[r2SCAN] BiInF6 [R-3]: E(VB) − E(VB−1) = 1.68 eV
[r²SCAN+rVV10] Tl2TaSCl5 [I4mm]: E(VB) − E(VB−1) = 0.01 eV
[r2SCAN] Zn3ScAlO6 [R3m]: E(VB) − E(VB−1) = 0.00 eV
[r2SCAN] NaWSbO6 [Imma]: E(VB) − E(VB−1) = 0.00 eV
[r2SCAN] K2BaMo2O8 [R-3m]: E(VB) − E(VB−1) = 0.06 eV
[r2SCAN] CsSr(N3)3 [C2/c]: E(VB) − E(VB−1) = 0.00 eV
[r²SCAN+rVV10] C7H5LaO7S [P-1]: E(VB) − E(VB−1) = 0.26 eV
[r2SCAN] Ga2O3 [R3m]: E(VB) − E(VB−1) = 0.27 eV
[r²SCAN+rVV10] Cs6O2Te [P31m]: E(VB) − E(VB−1) = 0.00 eV
[r2SCAN] Li4BeN2 [R-3m]: E(VB) − E(VB−1) = 0.00 eV
[r²SCAN+rVV10] C8H8Br2N2OSTe [P-1]: E(VB) − E(VB−1) = 0.25 eV
[r2SCAN] La2TcO5 [I4/m]: E(VB) − E(VB−1) = 0.00 eV